formula	case	theory	remark	result
amorphous InGaZnO4	O atom (bonded to 1 Ga and 2 Zn at 1.84 to 1.98 Å), defect-free, quenched sample 4	r²SCAN	such values missed their lab check; a learned potential made the glass	quadrupole coupling C_Q of ¹⁷O 4.12 MHz; field-gradient asymmetry η 0.39
amorphous InGaZnO_x (In/Ga/Zn molar ratio 2/2/1)	O atom (bonded to 1 In, 1 Ga and 1 Zn; 1.67 Å from the defect) at interstitial H (charge +1; as a hydroxyl; nearest metals Ga at 2.3 Å, Ga at 2.4 Å, Ga at 2.6 Å, Zn at 2.7 Å and In at 2.7 Å)	LAK on r2SCAN geometries	such values missed their lab check; a learned potential made the glass	quadrupole coupling C_Q of ¹⁷O 3.99 MHz
amorphous InGaZnO_x (In/Ga/Zn molar ratio 2/1/1)	O atom (bonded to 1 In, 1 Ga and 2 Zn; 2.84 Å from the defect) at interstitial H (charge -1; as H on metal; nearest metals Zn at 1.6 Å, In at 2.1 Å, Ga at 2.7 Å, Zn at 2.8 Å and In at 3.2 Å)	LAK on r2SCAN geometries	such values missed their lab check; a learned potential made the glass; usually not the lowest form at this charge	quadrupole coupling C_Q of ¹⁷O 3.01 MHz
amorphous InGaZnO_x (In/Ga/Zn molar ratio 5/1/3)	O atom (bonded to 3 In and 1 Zn; 2.98 Å from the defect) at interstitial H (charge -1; as H on metal; nearest metals Zn at 1.7 Å, In at 2.0 Å, In at 3.0 Å, Zn at 3.1 Å and In at 3.5 Å)	LAK on r2SCAN geometries	such values missed their lab check; a learned potential made the glass; usually not the lowest form at this charge	quadrupole coupling C_Q of ¹⁷O -3.49 MHz
a-InGaO (In:Ga = 3:1)	O atom (bonded to 3 Ga; 3.07 Å from the defect) at an O vacancy holding two H (charge +2; as one H on metal and a hydroxyl; the missing O was bonded to 1 In and 2 Ga; nearest metals In at 1.8 Å, Ga at 1.8 Å, Ga at 2.7 Å, Ga at 2.9 Å and Ga at 3.5 Å)	r²SCAN	such values missed their lab check; a learned potential made the glass	quadrupole coupling C_Q of ¹⁷O 7.05 MHz; field-gradient asymmetry η 0.24
amorphous InGaZnO_x (In/Ga/Zn molar ratio 3/1/1)	O atom (bonded to 2 Ga and 1 Zn; 3.48 Å from the defect) at an O vacancy holding one H (charge +1; as H on metal; the missing O was bonded to 2 In and 2 Zn; nearest metals Zn at 1.8 Å, In at 2.2 Å, Zn at 2.6 Å, In at 3.1 Å and Ga at 3.1 Å)	LAK on r2SCAN geometries	such values missed their lab check; a learned potential made the glass	quadrupole coupling C_Q of ¹⁷O 4.48 MHz
amorphous InGaZnO_x (In/Ga/Zn molar ratio 1/2/1)	O atom (bonded to 2 In and 2 Ga; 3.47 Å from the defect) at an O vacancy holding one H (charge -1; as H on metal; the missing O was bonded to 1 In, 2 Ga and 1 Zn; nearest metals Ga at 1.8 Å, In at 2.0 Å, In at 2.2 Å, Zn at 2.5 Å and In at 3.2 Å)	LAK on r2SCAN geometries	such values missed their lab check; a learned potential made the glass; the structure isn't a minimum in HSE06; metals trap two of the electrons, and in HSE06 such forms are almost never as stable as charge +1; the sign means little, as η is near 1	quadrupole coupling C_Q of ¹⁷O 2.72 MHz
a-InGaO (In:Ga = 1:1)	O atom (bonded to 1 In and 2 Ga; 3.80 Å from the defect) at an O vacancy holding one H (charge -1; as H on metal; the missing O was bonded to 3 In and 1 Ga; nearest metals In at 2.0 Å, Ga at 2.1 Å, In at 2.2 Å, In at 2.4 Å and Ga at 3.2 Å)	LAK on r2SCAN geometries	such values missed their lab check; a learned potential made the glass; it may ionize in a larger cell; metals trap two of the electrons, and in HSE06 such forms are almost never as stable as charge +1	quadrupole coupling C_Q of ¹⁷O 4.72 MHz
amorphous InGaZnO_x (In/Ga/Zn molar ratio 2/1/2)	O atom (bonded to 2 In, 1 Ga and 1 Zn; 3.53 Å from the defect) at interstitial H (charge +1; as a hydroxyl; nearest metals Ga at 2.3 Å, Ga at 2.3 Å, Zn at 2.7 Å, In at 2.8 Å and Zn at 3.0 Å)	LAK on r2SCAN geometries	such values missed their lab check; a learned potential made the glass	quadrupole coupling C_Q of ¹⁷O -3.33 MHz
amorphous InGaZnO_x (In/Ga/Zn molar ratio 10/1/1)	O atom (bonded to 3 In and 1 Ga; 3.48 Å from the defect) at an O vacancy (charge 0; the missing O was bonded to 3 In; nearest metals In at 1.9 Å, In at 2.0 Å, In at 2.3 Å, In at 3.5 Å and In at 3.8 Å)	r²SCAN	such values missed their lab check; a learned potential made the glass; it may ionize in a larger cell; the sign means little, as η is near 1	quadrupole coupling C_Q of ¹⁷O -1.80 MHz; field-gradient asymmetry η 0.93
amorphous InGaZnO_x (In/Ga/Zn molar ratio 1/3/2)	O atom (bonded to 1 In and 3 Zn at 1.92 to 2.20 Å), defect-free, quenched sample 1	r²SCAN	such values missed their lab check; a learned potential made the glass	quadrupole coupling C_Q of ¹⁷O 2.19 MHz; field-gradient asymmetry η 0.58